KSi2H in P3m1; r2SCAN+rVV10; density 2.03 g/cm³; energy above competing phases 11 meV/atom; cohesive energy 3.37 eV/atom
arsenic-doped CdTe with a dopant concentration of 10^17.6 cm⁻³, grown at 500 °C and anion share 0.1; VASP (PBEsol with hybrid band edges); log10 of the holes per cm³ 16.61; acceptor level 0.0729 eV; log10 of the solubility per cm³ 17.88; supersaturation -0.0665 eV